[HSE] 4H-SiC (P6₃mc), S_C–Fᵢ center, lowest-energy configuration for each charge state (remark: a charge isn't stable at this strain; not checked against measurements): CTL (0/-1) referenced to the valence band edge, -2% in-plane biaxial strain on (001) = 3.040 eV